Within HSE06 ΔSCF on r2SCAN+rVV10 geometries, a surface O atom (bonded to 2 Al; 4.9 Å below the adsorbate-free surface's top heavy atom) beside reacted W(NtBu)2(NMe2)2 (turned into C12H31N4W (with H from the slab, on O)) on amorphous Al₂O₃ with a surface OH density of 7.2 nm⁻² (adsorbed at an areal density of 0.45/nm²) (remark: its lab check passed, but had no case like this; one small patch, and a learned potential made the glass; the surface is metastable, as it has a lower form; other products may be lower) is found to have an O 1s core ionization energy (relative to the vacuum level of the surface with no adsorbate, calibrated using one experimental peak) of 534.54 eV and an O 1s binding energy shift relative to the substrate peak of -1.45 eV. Within r2SCAN, interstitial Pt in low quartz (SiO₂) (q = +2) (remark: such values missed their lab check) is found to have an initial-state O 1s core-level binding energy shift relative to the pristine crystal for an atom 3.3 Å from the defect center of 1.98 eV, an initial-state O 1s core-level binding energy shift relative to the pristine crystal for an atom 3.4 Å from the defect center of 1.61 eV and an initial-state O 1s core-level binding energy shift relative to the pristine crystal for an atom 3.6 Å from the defect center of 1.63 eV.